Calculated properties

r2SCAN shifted to the HSE06 gap gives RbSrPO4 [P21/m] a long-wavelength index of refraction of 1.58, an ion-clamped dielectric constant of 2.49, a n at 589 nm of 1.59, a long-wavelength Δn of 0.020, a birefringence value (Δn) at λ = 589 nm of 0.021 and an Abbe no. of 72. r2SCAN+rVV10 shifted to the HSE06 gap predicts that C16H22O2 [P-1, No. 2] has a long-wavelength index of refraction of 1.68, an ion-clamped dielectric constant of 2.84, a n at 589 nm of 1.71, a long-wavelength Δn of 0.086, a birefringence value (Δn) at λ = 589 nm of 0.099 and an Abbe no. of 32. r2SCAN shifted to the HSE06 gap predicts that Ag2V2O7 [Fdd2, No. 43] has a long-wavelength index of refraction of 2.54, an ion-clamped dielectric constant of 6.46, a n at 589 nm of 4.03, a long-wavelength Δn of 0.270, a birefringence value (Δn) at λ = 589 nm of 0.734 and a lowest photon energy with direct absorption coefficient α_dir ≥ 1 μm⁻¹ of 1.93 eV. r2SCAN shifted to the HSE06 gap predicts that Mg3ZnO4 [P-43m, No. 215] has a long-wavelength index of refraction of 1.71, an ion-clamped dielectric constant of 2.92, a n at 589 nm of 1.74, an Abbe no. of 35, a lowest photon energy with direct absorption coefficient α_dir ≥ 1 μm⁻¹ of 4.46 eV and a computed excess of the optical onset over the energy gap of 0.00 eV. r2SCAN+rVV10 shifted to the HSE06 gap predicts that SnSbBS4 [P2_1, No. 4] has a long-wavelength index of refraction of 2.76, an ion-clamped dielectric constant of 7.62, a n at 589 nm of 3.06, a long-wavelength Δn of 0.369, a birefringence value (Δn) at λ = 589 nm of 0.545 and a lowest photon energy with direct absorption coefficient α_dir ≥ 1 μm⁻¹ of 2.60 eV. r2SCAN shifted to the HSE06 gap gives La2PtO4 [Cmce, No. 64] a long-wavelength index of refraction of 2.40, an ion-clamped dielectric constant of 5.77, a n at 589 nm of 2.64, a long-wavelength Δn of 0.373, a birefringence value (Δn) at λ = 589 nm of 0.627 and a lowest photon energy with direct absorption coefficient α_dir ≥ 1 μm⁻¹ of 2.65 eV. r2SCAN+rVV10 shifted to the HSE06 gap gives CsAgHfS3 [P2_1/m, No. 11] a long-wavelength index of refraction of 2.42, an ion-clamped dielectric constant of 5.86, a n at 589 nm of 2.61, a long-wavelength Δn of 0.197, a birefringence value (Δn) at λ = 589 nm of 0.292 and a lowest photon energy with direct absorption coefficient α_dir ≥ 1 μm⁻¹ of 2.52 eV. r2SCAN+rVV10 shifted to the HSE06 gap predicts that Ba5In2P6 [Pbam] has a long-wavelength index of refraction of 3.06, an ion-clamped dielectric constant of 9.33, a n at 589 nm of 3.52, a long-wavelength Δn of 0.128, a birefringence value (Δn) at λ = 589 nm of 0.756 and a lowest photon energy with direct absorption coefficient α_dir ≥ 1 μm⁻¹ of 1.40 eV.